Q: What does GGA-PBEsol give for PbF2 (P212121) (on the lattice of SnF2)?
A: The electron effective mass is 0.72 electron masses.

Q: What does GGA-PBE give for monoclinic MgGeN₂ (P2₁/c) (+2% biaxial strain in (010), no Poisson relaxation)?
A: The electron effective mass is 0.21 electron masses.

Q: What does GFN1-xTB (tight binding) give for an ultrathin sheet of ordered Mo₀.₅W₀.₅S₂ (+4.5% in-plane uniaxial strain perpendicular to the shortest lattice vector, other dimensions fixed)?
A: The electron effective mass is 0.45 electron masses.

Task: estimate the DFT-LDA result for rhombohedral ordered Ge₀.₂Si₀.₈C (R3m) ((0001)-plane biaxial strain: +3%).
Answer: electron effective mass 0.32 electron masses

Q: What does r²SCAN+D3(BJ)-ATM give for MgZnO2 (P-3m1) (+1.2% uniaxial strain along [11-20])?
A: The electron effective mass is 0.34 electron masses.

Task: estimate the GLLB-SC result for trigonal HfSn₂S₆ (P3̄m1) ((0001)-plane biaxial strain: -3%).
Answer: electron effective mass 0.52 electron masses

Q: What does DFT-LDA give for tetragonal SnZnO₂ (P4mm)?
A: The electron effective mass is 0.47 electron masses.

Q: What does revPBE give for trigonal ScLaO₃ (P3m1)?
A: The electron effective mass is 1.02 electron masses.

Q: What does GGA-PBEsol give for trigonal MoW₂O₉ (P3̄m1) (-0.8% [0001] uniaxial strain) (remark: doubtful: the gap is so narrow that the bands may be inverted)?
A: The electron effective mass is 0.22 electron masses.

Task: estimate the MS2 result for trigonal Al₃PAsSb (P3m1).
Answer: electron effective mass 0.34 electron masses

Q: What does DFT-LDA give for matlockite-type SrFCl (-1.5% [100] uniaxial strain)?
A: The electron effective mass is 0.54 electron masses.

Task: estimate the mBJ result for trigonal Zn₂CdS₃ (P3m1) (+1.6% biaxial strain in (0001), no Poisson relaxation).
Answer: electron effective mass 0.28 electron masses

Q: What does GGA-PBE give for CdHgIn2Al2O8 (Pm)?
A: The electron effective mass is 0.19 electron masses.

Task: estimate the GGA-PBEsol result for tetragonal ordered CuGa₀.₅Al₀.₅Se₂ (I4̄) (+3% strain along the [100] axis, no transverse cell relaxation).
Answer: electron effective mass 0.06 electron masses

Task: estimate the GGA-PBEsol result for high-pressure delta-V₂O₅ (remark: doubtful).
Answer: electron effective mass 1.22 electron masses

Task: estimate the GGA-PBE result for orthorhombic Ti₂LaKO₆ (Pmm2).
Answer: electron effective mass 0.59 electron masses

Task: estimate the PBE+D3(BJ) result for trigonal Se (P3₁21) ((0001)-plane biaxial strain: +3%).
Answer: electron effective mass 0.15 electron masses

Task: estimate the GGA-PBEsol result for tetragonal Re₂AuLiO₈ (I4̄).
Answer: electron effective mass 0.72 electron masses

Q: What does PBE+rVV10L give for monoclinic ordered CdW₀.₅Mo₀.₅O₄ (P2) (-1.2% [001] uniaxial strain) (remark: doubtful: the k-points may have missed a band edge, or a crossing of bands)?
A: The electron effective mass is 1.54 electron masses.

Task: estimate the GGA-PBEsol result for trigonal Be₂ZnN₂ (P3̄m1) (remark: doubtful).
Answer: electron effective mass 0.33 electron masses

Q: What does r²SCAN give for Sr2ZrTiO6 (I4/m) (remark: doubtful)?
A: The electron effective mass is 0.78 electron masses.

Q: What does DFT-LDA give for monoclinic ordered Sn₀.₅Ge₁.₅SiN₄ (Pm)?
A: The electron effective mass is 0.34 electron masses.

Q: What does r²SCAN+D3(BJ) give for cubic RuO₄ (at a pressure of 2 GPa)?
A: The electron effective mass is 2.04 electron masses.

Q: What does r²SCAN give for Cu2InGaO4 (P-3m1)?
A: The electron effective mass is 0.48 electron masses.

Q: What does GGA-PBEsol give for trigonal ZnPb₃Se₄ (P3m1)?
A: The electron effective mass is 0.44 electron masses.

Q: What does GGA-PBEsol give for orthorhombic Ca₂Sr₂As₂O (Imm2)?
A: The electron effective mass is 0.25 electron masses.

Task: estimate the MS2 result for orthorhombic ZrGeO₄ (Pmn2₁) ((100)-plane biaxial strain: +1.5%).
Answer: electron effective mass 0.36 electron masses

Q: What does GGA-PBE give for monoclinic ordered Ge₁.₅Si₁.₅N₄ (C2)?
A: The electron effective mass is 0.37 electron masses.

Q: What does GGA-PBEsol give for rhombohedral ZnGeTi₂O₆ (R3) ((0001)-plane biaxial strain: -2%)?
A: The electron effective mass is 1.56 electron masses.

Q: What does rVV10 give for rhombohedral LiNO₃ (R3m) (remark: doubtful)?
A: The electron effective mass is 2.44 electron masses.

Task: estimate the MS2 result for orthorhombic GaCuCl₄ (Cmmm).
Answer: electron effective mass 0.50 electron masses

Q: What does r²SCAN+D4 give for orthorhombic GaB₇N₈ (Imm2) (at a pressure of 0.5 GPa)?
A: The electron effective mass is 0.60 electron masses.